{"compound": "3R-tungsten(IV) sulfide", "space_group": "R3m", "system": "2D sheet, 4-layer", "method": "PBE+D3(BJ)", "remark": "doubtful", "electron affinity [eV]": 3.9}
{"compound": "rutile SnO2", "space_group": "P42/mnm", "system": "(110) surface, 13.5 Å film", "method": "HSE06@PBE", "electron affinity [eV]": 6.6, "observed": "SnO2 (P42/mnm): electron affinity = 4.9 eV"}
{"compound": "Al₃PAsSb(11-20)", "space_group": "P3m1", "system": "6.2 Å thick film", "method": "DFT (LDA)", "electron affinity [eV]": 5.1}
{"compound": "Ga₂AlP₃(100)", "space_group": "I-4m2", "system": "7.7 Å thick film", "method": "DFT-PBEsol", "electron affinity [eV]": 4.3}
{"compound": "SiSn", "space_group": "P3m1", "system": "(11-20) surface, 8.5 Å film, hydrogen-capped", "method": "DFT-PBE", "electron affinity [eV]": 3.6}
{"compound": "molybdic anhydride-II", "space_group": "P2₁/m", "system": "2D sheet, 3-layer", "method": "r²SCAN+rVV10", "electron affinity [eV]": 6.9, "observed": "MoO3 (Pnma): electron affinity = 6.4 eV"}
{"compound": "Ge₂N₂O(110)", "space_group": "Cmc2₁", "system": "9.8 Å thick film", "method": "HSE06@PBE", "electron affinity [eV]": 4.2}
{"compound": "SnPtTeSSe₂", "system": "2D sheet", "method": "DFT-PBEsol", "remark": "doubtful", "electron affinity [eV]": 4.4}